CoCu₂Cl₄ in I4̄2m, tetragonal by r2SCAN -> atomic volume 21.2 Å^3/atom